Calculated properties

Q: What does r2SCAN meta-GGA give for tetragonal NbPt4Zn3 in P4/mmm?
A: The DOS(EF) is 0.29 per eV per atom.

Q: What does r2SCAN meta-GGA give for type-II clathrate Na3Si17?
A: The ωp is 2.73 eV, the Fermi velocity vF (rms) is 4.55 ×10⁵ m/s and the product of electrical resistivity ρ and carrier mean free path λ is 32.0 ×10⁻¹⁶ Ω m².

Q: What does r2SCAN meta-GGA give for trigonal SrLuIO6 in P-31c?
A: The Bader partial charge averaged over Sr sites is 1.71 e, the Bader partial charge averaged over Lu sites is 2.23 e, the Bader partial charge averaged over I sites is 3.65 e and the Bader partial charge averaged over O sites is -1.27 e.

Q: What does r2SCAN meta-GGA give for tetragonal VCuZn6 in P4/mmm?
A: The number of electrons in occupied 3d states per V atom is 4.3, the occupied V 3d band center relative to the Fermi level is -1.49 eV, the number of electrons in occupied 3d states per Cu atom is 9.8, the occupied Cu 3d band center relative to the Fermi level is -3.53 eV, the number of electrons in occupied 3d states per Zn atom is 10 and the occupied Zn 3d band center relative to the Fermi level is -7.76 eV.

Q: What does r2SCAN meta-GGA give for monoclinic Ag3Zn in C2/m?
A: The avg. Bader vol. (Ag) is 17.4 Å^3 and the avg. Bader vol. (Zn) is 13.9 Å^3.

Q: What does r2SCAN meta-GGA give for monoclinic Ce2PuTaN6 in P2_1/c?
A: The net magnetic moment μ is 0.30 μB per atom.

Task: estimate the r2SCAN meta-GGA result for tetragonal Ti2MnNiPt2Al2 in P-4m2.
Answer: elastic shear modulus 82.4 GPa, Young's modulus of elasticity 218 GPa, Poisson's ratio 0.32, volumetric mass density 9.87 g/cc, bulk modulus 201 GPa and universal elastic anisotropy index 0.55

Q: What does r2SCAN meta-GGA give for Ca3AuIn2 in P4/mmm?
A: The number of electrons in occupied 5d states per Au atom is 9.8, the occupied Au 5d band center relative to the Fermi level is -4.47 eV, the number of electrons in occupied 5s states per In atom is 1.6, the occupied In 5s band center relative to the Fermi level is -5.28 eV, the number of electrons in occupied 5p states per In atom is 2.8 and the occupied In 5p band center relative to the Fermi level is -1.61 eV.